With RPBE//r2SCAN+rVV10, we obtain for the reaction O-SiMe2(NMe2)* + H2 → O-SiHMe2* + HNMe2 (co-reactant's ligand exchange; following O-H* + SiMe2(NMe2)2 → O-SiMe2(NMe2)* + HNMe2; the grafted Si is bonded to one O of the surface) on α-cristobalite SiO2(101) with 4.9 single silanols per nm² (1.63 nm² cell) (remark: r2SCAN+rVV10 missed its lab check on barriers) an activation barrier (from the adsorbed state) of 2.11 eV, a transition-state energy (relative to the separated reactants) of 2.13 eV and a reverse barrier (from the adsorbed products) of 1.61 eV.
With r2SCAN+rVV10, we obtain for the etch step PF3(g) → F (on 1 Hf) + PF2 (on 2 Hf and 1 O) (PF3 breaking its P-F bond) on uncovered monoclinic HfO2 (-111) (1.31 nm² cell) (remark: not checked against measurements; the path starts from an adduct; the saddle covers only a later part of the step) an activation barrier (from the adsorbed state) of 0.07 eV, a transition-state energy (relative to the separated reactants) of -1.42 eV and an overall barrier (largest rise from any state to a later one) of 0.07 eV.
Calculations on the reaction Cl* + H* → HCl(g) (recombinative desorption) with one atom from each of two neighbouring top atoms that aren't dimerised (GeH-Cl and GeH-H) on otherwise H-passivated Si(001)-2×1 surface (2.36 nm² cell) with r2SCAN+rVV10 (remark: this method missed its lab check on barriers; a higher saddle may lie on the way; a lower path may exist; the surface rearranged as it relaxed) yield an activation barrier of 1.68 eV and a reverse barrier (from the adsorbed products) of 1.37 eV.
Calculations on the reaction PH3(g) → PH2* + H* (dissociative adsorption) at the two atoms of one dimer (bare Si and bare Si) on adsorbate-free Si(001)-(2×1) with one Ge atom immediately below the reaction site (2.36 nm² cell) with RPBE//r2SCAN+rVV10 (remark: r2SCAN+rVV10 missed its lab check on barriers) yield an activation barrier (from the adsorbed state) of 0.67 eV, a transition-state energy (relative to the separated reactants) of -0.05 eV and a reverse barrier of 1.70 eV.
With HSE06-D3(BJ)//r2SCAN+rVV10, we obtain for the etch step (*N)3SiF + HF(g) + H2O(g) → (*N)2SiF2 + *NH + H2O(g) (HF breaking the Si-N back bond, with H2O as the proton's relay) on amorphous Si3N4 with 4.3 F and 4.3 NH per nm² (at the Si that starts bonded to F at 1.58, N at 1.73, N at 1.77 and N at 1.80 Å, whose 1.77 Å bond breaks, 1.16 nm² cell) (remark: r2SCAN+rVV10 missed its lab check on barriers; its edge-sharing tetrahedra may be unusually reactive; one patch of a glass that a learned potential made; one site of one small amorphous model; the surface is metastable, as it has a lower form) an activation barrier (from the adsorbed state) of 1.31 eV, a transition-state energy (relative to the separated reactants) of 0.15 eV and a reverse barrier (from the adsorbed products) of 1.27 eV.